Computed values

At the EAM (force field) level, tetragonal Fe2Co3Ni3 in P4mm, no. 99 (under uniaxial strain of -0.5% in the [001] direction) shows a volume of 11.2 Å³/atom.
According to GGA-PBE, hexagonal ScZnTl in P63/mmc, no. 194 has a volume of 21.0 Å³/atom.